[r2SCAN + Landauer transport] fcc Cu(111)/H/fcc Cu(111) junction with 3 H atoms per nm², written bottom/top, close-packed rows ∥, the two leads aligned with each other (remark: this method missed its lab check on sharp joins of pure metals; an idealized interface): specific resistance (resistance × area) = 0.0769 fΩ m², average electron reflection coefficient = 7.90 %, Landauer conductance per unit cross-sectional area = 1.028 ×10¹⁵ S/m²
[LAK + Landauer transport] fcc Cu(111)/CsCl-type NiAl(110) interface, listed bottom to top, common cell with 16:8 surface unit cells, peak strain 2.6%, successive crystals' close-packed directions rotated 10° (remark: the same calculation in r2SCAN missed its lab check on sharp joins of pure metals; an idealized interface): specific resistance (resistance × area) = 0.417 fΩ m², ⟨R⟩ for electrons impinging from the bottom Cu lead = 33.3 %, mean electron reflection probability for incidence from the upper NiAl = 28.6 %, Landauer conductance per unit cross-sectional area = 0.7419 ×10¹⁵ S/m²
[PBEsol + Landauer transport] fcc Ir(111) – a-TiN – fcc Ir(111) junction, a-TiN melt-quenched and about 10 Å thick, lowest-E of 3 small samples, bottom → top, close-packed rows ∥, leads aligned (remark: the same calculation in r2SCAN missed its lab check on sharp joins of pure metals; a learned potential made the glass; the film is partly ordered): specific resistance (resistance × area) = 4.50 fΩ m², average electron reflection coefficient = 89.7 %, Landauer conductance per unit cross-sectional area = 0.1993 ×10¹⁵ S/m²
[r2SCAN + Landauer transport] the Σ9 (5 5 11)/(1 1 13)[1-10] asymmetric tilt grain boundary in fcc Ir (remark: this method missed its lab check; may not be converged): specific resistance (resistance × area) = 0.567 fΩ m², electron reflection coefficient R (mean), (5 5 11) side incidence = 53.1 %, electron reflection coefficient R (mean), (1 1 13) side incidence = 53.5 %, Landauer conductance per unit cross-sectional area = 0.9395 ×10¹⁵ S/m²